r2SCAN+rVV10 run on 2×1-reconstructed (100) face of silicon with one hydrogen atom chemisorbed on every dimer atom, band of the O-C stretch of CH3 bonded to O (mixed with the skeletal bend at Si bonded to C, two O and Si; 3 modes per cell) at the reacting site after the step Si-H* + Si(nPr)(OMe)3 → Si-Si(nPr)(OMe)2* + MeOH, 1.2 nm² cell (remark: the product may have lower forms) finished: mean length of the bonds involved in the stretch = 1.421 angstrom, Cartesian spring constant between the bonded atoms along the internuclear axis = 20.5 eV/Å², contribution of the assigned motion to the band = 38 %